Calculated properties

r2SCAN+U gives Bi3Fe5O12 [Ia-3d] a net magnetic moment μ of 0.25 μB/atom.

r2SCAN+rVV10 predicts that Mn2TlAsTe [#63] has a net magnetic moment μ of 0.00 μB/atom.

r2SCAN+D4 gives ZrCl2 [#12] a net magnetic moment μ of 0.06 μB/atom.

r2SCAN+U+rVV10 gives MnBrCl2 [C2/m] a net magnetic moment μ of 0.00 μB/atom.

PBE gives K2CrSe2 [Cmcm] a net magnetic moment μ of 0.00 μB/atom.

r2SCAN+rVV10 predicts that Ba2CoTaSe6 [#58] has a net magnetic moment μ of 0.00 μB/atom.

PBE gives NaLiSr2F6 [#225] a net magnetic moment μ of 0.00 μB/atom.

r2SCAN predicts that NiIn2Te4 [I4/m] has a net magnetic moment μ of 0.00 μB/atom.

r2SCAN predicts that CsAu [#63] has a net magnetic moment μ of 0.00 μB/atom.

r2SCAN predicts that LuPb2 [#139] has a net magnetic moment μ of 0.00 μB/atom.

PBE gives LaMo6S8 [#148] a net magnetic moment μ of 0.00 μB/atom.

PBE gives Pb2SbF7 [#15] a net magnetic moment μ of 0.00 μB/atom.

r2SCAN+rVV10 predicts that C4H2O4 [P21/m] has a net magnetic moment μ of 0.00 μB/atom.

r2SCAN gives ZrTa3N2 [#7] a net magnetic moment μ of 0.00 μB/atom.

r2SCAN gives Mn4Al5Si3 [P4mm] a net magnetic moment μ of 0.00 μB/atom.

r2SCAN predicts that Sr2Bi [#139] has a net magnetic moment μ of 0.00 μB/atom.

r2SCAN+U gives Cu3CrF12 [#11] a net magnetic moment μ of 0.00 μB/atom.

r2SCAN predicts that RbCuCdS2 [#119] has a net magnetic moment μ of 0.00 μB/atom.

PBE predicts that TiTaGaC [#186] has a net magnetic moment μ of 0.00 μB/atom.

r2SCAN+rVV10 predicts that Fr2KYCl6 [#225] has a net magnetic moment μ of 0.00 μB/atom.

r2SCAN gives NaV2F6 [#125] a net magnetic moment μ of 0.56 μB/atom.

r2SCAN+rVV10 predicts that MnPtSe3 [#148] has a net magnetic moment μ of 0.00 μB/atom.

r2SCAN gives Co4AlP3 [#26] a net magnetic moment μ of 0.00 μB/atom.

r2SCAN gives Fe4Ir4B [#123] a net magnetic moment μ of 0.00 μB/atom.